{"formula": "Sc-Mo-Fe compound ScMo2Fe9", "sg": "R-3m, rhombohedral", "case": "neutral Sc_Mo center, 36-atom cell", "xc": "PBEsol", "mean outward relaxation of the nearest neighbours around the defect [Å]": 0.037, "largest host-atom relaxation distance [Å]": 0.065}
{"formula": "TaNb2Mo2Si10", "sg": "Fmmm", "case": "neutral Nb vacancy, 45-atom cell, from the pure elements", "xc": "HSE06", "remark": "doubtful: it includes the strain energy of another functional's geometry", "energy of formation [eV]": 4.9}